Computed values

UCsSe2 in P63/mmc by r2SCAN+rVV10 => calculated energy gap Eg in the insulating spin channel 2.79 eV
Pd5ScSe in P4/mmm by r2SCAN meta-GGA => rigidity modulus 47.6 GPa, Young modulus 129 GPa, Poisson's ratio 0.35, density 9.47 g/cm³, B 142 GPa, universal elastic anisotropy index 0.51